{"formula": "N-terminated rock-salt TaN(111) / L12 Al3Sc(111) junction", "case": "listed from the bottom up, matched at 13:4 surface cells, strained by up to 1.6%, each crystal's close-packed rows turned from the last one's by 14°", "xc": "r2SCAN", "remark": "an idealized interface; a lower structure may exist", "sum of net atomic Bader charges in the bottom TaN per unit area [e/nm²]": -9.8, "Q_Bader/A of the upper Al₃Sc [e/nm²]": 9.8}